Q: What does PET-OMAD-S (machine-learned potential) give for Ta4Nb4Mo (I4/mmm, No. 139)?
A: The C44 is 27.14 GPa, the VRH Poisson's ratio is 0.408, the speed of sound (longitudinal, polycrystalline) is 4.087 km s⁻¹, the aggregate shear-wave velocity VS is 1.615 km s⁻¹ and the θD^el is 210.6 K.

Task: estimate the PET-OMat-S (machine-learned potential) result for Cu3Ag3Sn2Sb2 (Pm).
Answer: bulk modulus 72 GPa